{"compound": "TlBO2", "space_group": "P41", "method": "r2SCAN", "elastic constant (C11) [GPa]": 25.2, "elastic constant (C12) [GPa]": 13.1, "elastic constant (C13) [GPa]": 13.0, "elastic constant (C33) [GPa]": 97.9, "elastic constant (C44) [GPa]": 15.7, "elastic constant (C66) [GPa]": 10.4}